Computed values

Calculations on Pd3Ta [Pmmn] with DFT (PBEsol) yield an electronic DOS in a window of about ±0.2 eV centered on the Fermi energy of 0.533 states/eV per atom, a shear modulus (VRH average) of 82.95 GPa, a Young's modulus E in the Hill approximation of 222.8 GPa, a Poisson's ratio (Hill) of 0.343, an isotropic aggregate VP of 4.997 km s⁻¹ and a vt (polycrystal) of 2.444 km s⁻¹. With r2SCAN meta-GGA, we obtain for HfCs2ClBr5 [I4mm] an atomic volume of 35.9 Å^3/atom. With DFT (PBEsol), we obtain for SrCsCO3F [P-6m2] (-2% (11-20) biaxial strain) (remark: doubtful) a hole effective mass (harmonic mean over directions) of 2.002 m_e. With DFT (PBEsol), we obtain for CrC2 [P6/mmm] (with the lattice vectors of CrB2) a calculated energy gap of 0.00 eV. Calculations on Zr4SiN5 [R-3m] (4 GPa) with r2SCAN meta-GGA yield an electronic DOS in a window of about ±0.2 eV centered on the Fermi energy of 0.332 states/eV per atom. With PET-OMat-S (machine-learned potential), we obtain for CoSc2Mg2 [I4/mmm] (4 GPa) an atomic volume of 18.9 Å^3/atom. With DFT-LDA, we obtain for ordered PbSe0.5Te0.5 [Fd-3m] (remark: doubtful: it includes the strain energy of another functional's geometry) an energy relative to the ordered P4/mmm structure of -31.99 meV/atom. With HSE06 hybrid DFT, we obtain for NiCa2O3F [P4/nmm] an atomic volume of 11.8 Å^3/atom.